Formula  Space group  Method  Average Bader charge of Cs [e]  Average Bader charge of F [e]
rock-salt caesium fluoride  Fm-3m  DFT (r2SCAN)  0.89  -0.89